DFT results

Q: What does r²SCAN give for tetragonal Ag1 Pt1 (space group P4/mmm) (superlattice with 1/1 periodicity)?
A: The ρ_calc is 15.56 g/cm³, the mean NN distance is 2.767 Å, the lattice parameter a is 2.767 Å, the unit-cell edge length c is 4.222 Å, the Ag–neighbour distance averaged over the 12 closest atoms is 2.841 Å and the Pt–neighbour distance averaged over the 12 closest atoms is 2.841 Å.

Task: estimate the r²SCAN+SOC result for tetragonal Co4 Ga6 Ni1 Pt1 (space group I4/mmm).
Answer: calculated band gap Eg 0.00 eV